Computed values

DFT-HSE06 run on CsZn₄P₃ (space group P4/mmm), Al incorporated on the Zn sublattice, 1 in 16 finished: calculated maximum gap around the Fermi energy = 0.403 eV, calculated E_LUMO − E_HOMO = 0.000 eV